DFT results

* SnSSe (P-3m1): rVV10 wavenumber of the lowest-lying optical phonon at the Brillouin zone centre (negative if imaginary) 27.26 cm^-1
* Hf<sub>3</sub>Si<sub>2</sub> (P4/mbm), (110) biaxial strain, ε = -3%: DFT-PBEsol wavenumber of the lowest-lying optical phonon at the Brillouin zone centre (negative if imaginary) 103.4 cm^-1
* Hg<sub>3</sub>NBr<sub>3</sub> (Pm): SOGGA wavenumber of the lowest-lying optical phonon at the Brillouin zone centre (negative if imaginary) 11.15 cm^-1
* NbW<sub>3</sub>Ti<sub>2</sub>C<sub>3</sub> (P3m1): PET-MAD-S 1.6 (machine-learned potential) wavenumber of the lowest-lying optical phonon at the Brillouin zone centre (negative if imaginary) 41.90 cm^-1
* AgCu2AsO4 (Pmn21): DFT-PBEsol wavenumber of the lowest-lying optical phonon at the Brillouin zone centre (negative if imaginary) 51.36 cm^-1
* Ti2VNi (P4/mmm): DFT-HSE06 wavenumber of the lowest-lying optical phonon at the Brillouin zone centre (negative if imaginary) 164.1 cm^-1
* Zn8AgAu (P2/m), on the lattice of Ni8AgAu: SevenNet-l3i5 (machine-learned potential) wavenumber of the lowest-lying optical phonon at the Brillouin zone centre (negative if imaginary) 47.90 cm^-1
* Cd<sub>3</sub>Hg<sub>3</sub>Se<sub>2</sub>Te<sub>4</sub> (Cm): DFT-r2SCAN wavenumber of the lowest-lying optical phonon at the Brillouin zone centre (negative if imaginary) 18.02 cm^-1